Simulation summary

Sc4Au4SnGe3 [P-43m] | HSE06 (remark: doubtful: it includes the strain energy of another functional's geometry) | ΔH_mix relative to ScAuSn (F-43m) and ScAuGe (F-43m) 12.09 meV/atom